{"formula": "orthorhombic Al3La2Si4", "sg": "Cmce, orthorhombic", "xc": "r2SCAN meta-GGA", "reflectance at 450 nm [%]": 62, "reflectance at 550 nm [%]": 61, "reflectance at 633 nm [%]": 63, "reflectance at 650 nm [%]": 63}